Simulation summary

Task: estimate the r²SCAN ΔSCF on r²SCAN+rVV10 geometries result for a surface Mo atom (bonded to O and 10 Mo, and to F of the adsorbate; 1.1 Å below the adsorbate-free surface's top heavy atom; one of 3 alike) beside intact adsorbed hexafluorobutadiene on Mo(110)-(2×1)-O (θ = 1/2, 3-fold hollow sites) (coverage 0.89 per nm²) (remark: its lab check passed, but had no case like this; a bond of the surface opens).
Answer: Mo 3d5/2 binding energy (referenced to the Fermi level, calibrated to one measured line) 228.15 eV, Mo 3d5/2 core-level shift with respect to the substrate line 0.25 eV, ΔBE_initial(Mo 3d5/2) vs. substrate peak 0.41 eV and final-state (screening) contribution to the Mo 3d5/2 binding energy shift from the substrate line -0.16 eV